Computed values

yttrium gold telluride (Y₃AuTe₂) [Fddd, orthorhombic] | r²SCAN+rVV10 | enthalpy of formation -1.34 eV/atom
strontium calcium palladium boride (Sr₂CaPd₇B₂) [R3̄m, rhombohedral] | r2SCAN | enthalpy of formation -0.63 eV/atom
lead plutonium chloride (PbPuCl₆) [R3̄, rhombohedral] | r²SCAN+U | enthalpy of formation -1.77 eV/atom
Ag1 Cl6 Rb2 Sb1 [P2₁/c, monoclinic] | r²SCAN+rVV10 | enthalpy of formation -1.53 eV/atom
Rb₂NaZn₂H₅C₄O₁₄ [P2₁/c, monoclinic] | r²SCAN+rVV10 | enthalpy of formation -1.59 eV/atom
Rb₂CmO₃ [C2/m, monoclinic] | r2SCAN | enthalpy of formation -2.21 eV/atom
calcium copper silicide (Ca₄Cu₄Si₃) [Cmcm, orthorhombic] | r2SCAN | enthalpy of formation -0.39 eV/atom
Y3AgAl3Sn2 [P-62m] | r2SCAN | enthalpy of formation -0.59 eV/atom
titanium chromium manganese boride (Ti₂CrMn₅B₂) [P4/mbm, tetragonal] | r2SCAN | enthalpy of formation -0.30 eV/atom
barium neodymium silver sulfide (BaNdAgS₃) [Cmcm, orthorhombic] | r²SCAN+rVV10 | enthalpy of formation -1.91 eV/atom
intermetallic HfVRh₄Zn₂ [P4/mmm, tetragonal] | r2SCAN | enthalpy of formation -0.69 eV/atom
nickel iron telluride (NiFeTe₂) [P4̄m2, tetragonal] | r²SCAN+rVV10 | enthalpy of formation -0.13 eV/atom